Simulation summary

Task: estimate the HSE06 ΔSCF on r2SCAN geometries result for the Ga_Mg-Ga_Mg complex in MgO (charge 0, atom: Ga with 6 O at 2.00 to 2.09 Å, part of the defect) (remark: such values missed their lab check, which had only other elements).
Answer: core-level Ga 2p binding-energy shift (relative to Ga on Mg's site at charge +1) -0.54 eV

Task: estimate the HSE06 ΔSCF on r2SCAN geometries result for a Ga atom (neighbours O at 1.86, 1.87 and 1.98 Å; H at 1.54 Å; nearest metal Ga at 2.83 Å; 1.54 Å from the defect) at interstitial H (charge -1; as H on metal; nearest metals Ga at 1.5 Å, Ga at 3.3 Å, Zn at 3.3 Å, Ga at 3.3 Å and Ga at 3.4 Å) in amorphous ternary oxide containing gallium and zinc in a mole ratio of 2 to 1 (remark: not checked against measurements; a learned potential made the glass; usually not the lowest form at this charge; includes a lasting rearrangement of the glass; without the cell's charged background, about 0.2 eV higher per unit of positive charge).
Answer: core-level Ga 2p binding-energy shift (relative to its element's mean in the defect-free film) -0.04 eV

Q: What does HSE06 ΔSCF on r2SCAN geometries give for a Ga atom (neighbours O at 1.83, 1.84 and 1.93 Å; H at 1.55 Å; nearest metal Zn at 2.97 Å; 1.55 Å from the defect) at an O vacancy holding one H (charge -1; as H on metal; the missing O was bonded to 3 Ga; nearest metals Ga at 1.6 Å, Ga at 2.1 Å, Ga at 2.2 Å, Zn at 3.2 Å and Ga at 3.6 Å) in amorphous Ga-Zn oxide (Ga:Zn = 5:1) (remark: not checked against measurements; a learned potential made the glass; metals trap two of the electrons; without the cell's charged background, about 0.2 eV higher per unit of positive charge)?
A: The core-level Ga 2p binding-energy shift (relative to its element's mean in the defect-free film) is -0.50 eV.

Task: estimate the LAK ΔSCF on r2SCAN geometries result for a Ga atom (neighbours O at 1.86, 1.90 and 1.91 Å; H at 1.56 Å; nearest metal Ga at 2.93 Å; 1.56 Å from the defect) at an O vacancy holding one H (charge -1; as H on metal; the missing O was bonded to 1 Ga and 3 Zn; nearest metals Ga at 1.8 Å, Zn at 2.6 Å, Zn at 2.6 Å, Zn at 2.7 Å and Ga at 2.8 Å) in amorphous ternary oxide containing gallium and zinc in a mole ratio of 1 to 1 (remark: not checked against measurements; a learned potential made the glass; metals trap two of the electrons; includes a lasting rearrangement of the glass; without the cell's charged background, about 0.2 eV higher per unit of positive charge).
Answer: core-level Ga 2p binding-energy shift (relative to its element's mean in the defect-free film) 0.55 eV

Q: What does r2SCAN ΔSCF give for a Ga atom (with a share of the trapped electrons; neighbours O at 1.88, 1.95 and 1.97 Å; nearest metal In at 2.91 Å; 1.35 Å from the defect) at an O vacancy with one H 2.6 Å away (charge -1; as H on metal; the missing O was bonded to 1 In and 2 Ga; the metals nearest to the vacant site are Ga at 1.4 Å, In at 1.9 Å, Ga at 2.1 Å, Zn at 3.1 Å and Ga at 3.4 Å) in amorphous multicomponent oxide with In, Ga and Zn cations in a mole ratio of 1:4:1 (remark: not checked against measurements; a learned potential made the glass; metals trap two of the electrons, and in HSE06 such forms are almost never as stable as charge +1; without the cell's charged background, about 0.2 eV higher per unit of positive charge)?
A: The core-level Ga 2p binding-energy shift (relative to its element's mean in the defect-free film) is -0.62 eV.

Q: What does PBEsol ΔSCF on r2SCAN geometries give for the Ge_P defect in GaP (charge -1, atom: Ga with 1 Ge at 2.37 Å and 3 P at 2.37 Å, 2.4 Å from the defect) (remark: such values missed their lab check, which had only other elements; one k-point can split like atoms by about 0.3 eV)?
A: The core-level Ga 2p binding-energy shift (relative to the perfect crystal) is -0.68 eV.

Q: What does HSE06 ΔSCF on r2SCAN geometries give for a Ga atom (neighbours O at 1.80, 1.85 and 1.86 Å; H at 1.58 Å; nearest metal Zn at 2.98 Å; 1.58 Å from the defect) at an O vacancy with one H 2.4 Å away (charge -1; as H on metal; the missing O was bonded to 3 Ga; the metals nearest to the vacant site are Ga at 1.4 Å, Zn at 2.0 Å, Ga at 2.3 Å, Zn at 3.0 Å and Ga at 3.2 Å) in amorphous multicomponent oxide with In, Ga and Zn cations in a mole ratio of 1:2:1 (remark: not checked against measurements; a learned potential made the glass; metals trap two of the electrons, and in HSE06 such forms are almost never as stable as charge +1; without the cell's charged background, about 0.2 eV higher per unit of positive charge)?
A: The core-level Ga 2p binding-energy shift (relative to its element's mean in the defect-free film) is -0.24 eV.

Q: What does HSE06 ΔSCF on r2SCAN geometries give for a Ga atom (neighbours O at 1.85, 1.87, 2.00 and 2.30 Å; H at 1.58 Å; nearest metal Ga at 3.00 Å; 1.58 Å from the defect) at an O vacancy holding two H (charge 0; as two H on metals; the missing O was bonded to 3 Ga; nearest metals Ga at 1.8 Å, Ga at 1.9 Å, Ga at 2.0 Å, Ga at 2.8 Å and Ga at 3.2 Å) in amorphous Ga2O3 (remark: not checked against measurements; a learned potential made the glass)?
A: The core-level Ga 2p binding-energy shift (relative to its element's mean in the defect-free film) is -0.19 eV.

Task: estimate the HSE06 ΔSCF result for a Ga atom (bonded to 4 N at 1.89 to 2.33 Å and 1 H at 1.94 Å; bonded to the added H; 4.3 Å into the Al0.25Ga0.75N from the interface at the N face (000-1) of GaN) at interstitial H (charge +1; 2.3 Å into the Al0.25Ga0.75N from the interface at the N face (000-1) of GaN) in a stack of pseudomorphic Al0.25Ga0.75N on GaN(0001) (remark: atoms' shifts narrowly missed their lab check; one small model of the interface; the alloy is an ordered stand-in; includes this model's interface dipole).
Answer: core-level Ga 2p binding-energy shift (relative to the mean line inside the GaN without the defect) 1.20 eV

Q: What does r2SCAN ΔSCF give for Ca on Ga's site next to P on N's site in wurtzite GaN [P63mc] (charge +1, atom: Ga with 3 N at 1.86 to 2.09 Å and 1 P at 2.16 Å, 2.2 Å from the defect) (remark: such values missed their lab check, which had only other elements)?
A: The core-level Ga 2p binding-energy shift (relative to the perfect crystal) is 0.94 eV, the initial-state part of the Ga 2p shift (relative to the perfect crystal) is 1.29 eV and the final-state (screening) part of the Ga 2p shift (relative to the perfect crystal) is -0.35 eV.

Task: estimate the LAK ΔSCF on r2SCAN geometries result for a Ga atom (neighbours O at 1.82, 1.85, 1.90 and 1.90 Å; nearest metal Ga at 3.11 Å; 2.47 Å from the defect) at interstitial H (charge +1; as a hydroxyl; nearest metals Ga at 2.3 Å, Ga at 2.5 Å, Ga at 2.6 Å, Ga at 3.0 Å and Ga at 3.2 Å) in amorphous ternary oxide containing indium and gallium in a mole ratio of 1 to 5 (remark: not checked against measurements; a learned potential made the glass; without the cell's charged background, about 0.2 eV higher per unit of positive charge).
Answer: core-level Ga 2p binding-energy shift (relative to its element's mean in the defect-free film) 0.32 eV

Task: estimate the r2SCAN ΔSCF result for a Ga atom (with a share of the trapped electrons; neighbours O at 1.88, 1.90 and 1.96 Å; nearest metal In at 2.71 Å; 1.75 Å from the defect) at an O vacancy with one H 2.7 Å away (charge -1; as H on metal; the missing O was bonded to 2 In and 1 Ga; the metals nearest to the vacant site are In at 1.5 Å, Ga at 1.7 Å, In at 2.9 Å, Zn at 3.2 Å and In at 3.3 Å) in amorphous multicomponent oxide with In, Ga and Zn cations in a mole ratio of 3:1:1 (remark: not checked against measurements; a learned potential made the glass; metals trap two of the electrons, and in HSE06 such forms are almost never as stable as charge +1; includes a lasting rearrangement of the glass; without the cell's charged background, about 0.2 eV higher per unit of positive charge).
Answer: core-level Ga 2p binding-energy shift (relative to its element's mean in the defect-free film) -0.16 eV

Task: estimate the r2SCAN ΔSCF result for a Ga atom (with a share of the trapped electrons; neighbours O at 1.91, 1.93 and 1.98 Å; nearest metal Zn at 2.42 Å; 1.71 Å from the defect) at an O vacancy with one H 2.0 Å away (charge -1; as H on metal; the missing O was bonded to 1 In, 1 Ga and 1 Zn; the metals nearest to the vacant site are Zn at 1.6 Å, Ga at 1.7 Å, In at 2.3 Å, Zn at 3.4 Å and In at 3.4 Å) in amorphous In-Ga-Zn oxide (In:Ga:Zn = 5:1:6) (remark: not checked against measurements; a learned potential made the glass; it may ionize in a larger cell; metals trap two of the electrons, and in HSE06 such forms are almost never as stable as charge +1; without the cell's charged background, about 0.2 eV higher per unit of positive charge).
Answer: core-level Ga 2p binding-energy shift (relative to its element's mean in the defect-free film) -0.86 eV

Q: What does HSE06 ΔSCF give for a Ga atom (bonded to 1 O at 1.79 Å and 2 N at 1.84 to 1.85 Å; bonded to the added O; 0.9 Å into the GaN from the interface at the Ga face (0001) of GaN) at a Ga dangling bond (backed by three N) with added O (charge +1; 0.3 Å into the GaN from the interface at the Ga face (0001) of GaN) in a stack of GaN capped with SiO₂ on its polar surfaces (remark: atoms' shifts narrowly missed their lab check; one small model of the interface)?
A: The core-level Ga 2p binding-energy shift (relative to the mean line inside the GaN without the defect) is 1.32 eV.

Task: estimate the HSE06 ΔSCF on r2SCAN geometries result for a Ga atom (neighbours O at 1.83, 1.83, 1.84 and 1.92 Å; nearest metal Zn at 3.05 Å) in amorphous Ga-Zn oxide (Ga:Zn = 1:2) (defect-free, quenched sample 3) (remark: not checked against measurements; a learned potential made the glass).
Answer: core-level Ga 2p binding-energy shift (relative to its element's mean in the defect-free film) -0.35 eV

Q: What does HSE06 ΔSCF on r2SCAN geometries give for the nearest metal to an H on metal at an O vacancy holding one H (charge -1; with two electrons trapped on metals) in amorphous multicomponent oxide with In, Ga and Zn cations in a mole ratio of 1:3:6 (remark: not checked against measurements; a learned potential made the glass; without the cell's charged background, about 0.2 eV higher per unit of positive charge; most sites may ionize in a larger cell; most sites are probably less stable than at charge +1)?
A: The core-level Ga 2p binding-energy shift (relative to its element's mean in the defect-free film, mean over 11 sites where that is Ga) is 0.05 eV, the core-level Ga 2p binding-energy shift (relative to its element's mean in the defect-free film, lowest of 11 sites where that is Ga) is -0.38 eV and the core-level Ga 2p binding-energy shift (relative to its element's mean in the defect-free film, highest of 11 sites where that is Ga) is 0.53 eV.

Task: estimate the HSE06 ΔSCF on r2SCAN geometries result for a Ga atom (with a share of the trapped electrons; neighbours O at 1.86, 1.90 and 1.91 Å; nearest metal In at 2.61 Å; 1.95 Å from the defect) at an O vacancy with one H 4.2 Å away (charge -1; as H on metal; the missing O was bonded to 2 In and 2 Ga; the metals nearest to the vacant site are In at 1.6 Å, Zn at 1.8 Å, Ga at 1.9 Å, Ga at 3.1 Å and Ga at 3.6 Å) in amorphous multicomponent oxide with In, Ga and Zn cations in a mole ratio of 2:3:1 (remark: not checked against measurements; a learned potential made the glass; it may ionize in a larger cell; metals trap two of the electrons, and in HSE06 such forms are almost never as stable as charge +1; without the cell's charged background, about 0.2 eV higher per unit of positive charge).
Answer: core-level Ga 2p binding-energy shift (relative to its element's mean in the defect-free film) -0.75 eV

Task: estimate the LAK ΔSCF on r2SCAN geometries result for a Ga atom (neighbours O at 1.85, 1.86 and 1.90 Å; H at 1.57 Å; nearest metal Zn at 3.03 Å; 1.57 Å from the defect) at an O vacancy holding one H (charge +1; as H on metal; the missing O was bonded to 1 Ga and 2 Zn; nearest metals Ga at 1.8 Å, Zn at 1.9 Å, Zn at 2.1 Å, Zn at 2.9 Å and Ga at 3.3 Å) in amorphous In-Ga-Zn oxide (In:Ga:Zn = 2:1:3) (remark: not checked against measurements; a learned potential made the glass; without the cell's charged background, about 0.2 eV higher per unit of positive charge).
Answer: core-level Ga 2p binding-energy shift (relative to its element's mean in the defect-free film) 0.27 eV

Task: estimate the r2SCAN ΔSCF result for a Ga atom (neighbours O at 1.85, 1.89 and 1.94 Å; H at 1.56 Å; nearest metal In at 3.02 Å; 1.56 Å from the defect) at an O vacancy holding one H (charge +1; as H on metal; the missing O was bonded to 3 Ga; nearest metals Ga at 1.6 Å, Ga at 2.8 Å, Ga at 2.9 Å, In at 3.1 Å and Ga at 3.5 Å) in amorphous ternary oxide containing indium and gallium in a mole ratio of 1 to 2 (remark: not checked against measurements; a learned potential made the glass; without the cell's charged background, about 0.2 eV higher per unit of positive charge).
Answer: core-level Ga 2p binding-energy shift (relative to its element's mean in the defect-free film) -0.09 eV